Q: What does transition-state theory on HSE06-D3(BJ)//r²SCAN+rVV10 give for the reaction O-AlEt2* + O3 → O-AlEt(CH2CH2-OOOH)* (oxidant's insertion; following O-H* + AlEt3 → O-AlEt2* + C2H6; the grafted Al is bonded to one O and one OH of the surface) on alpha-cristobalite SiO2 (101) surface, single silanol coverage 4.9 /nm² (1.63 nm² surface cell) (remark: not checked against measurements; a higher saddle may lie on the way; a lower path may exist; a spin crossing wasn't calculated; a structure isn't fully relaxed; an electron probably moves on adsorption; its electronic state is in doubt; one determinant describes ozone poorly; the surface has already gained unpaired spins)?
A: The log10(k/s⁻¹) from the adsorbed state at 100 °C is 0.2, the log10(k/s⁻¹) from the adsorbed state at 200 °C is 2.5, the log10(k/s⁻¹) from the adsorbed state at 300 °C is 4.0 and the log10(k/s⁻¹) from the adsorbed state at 400 °C is 5.1.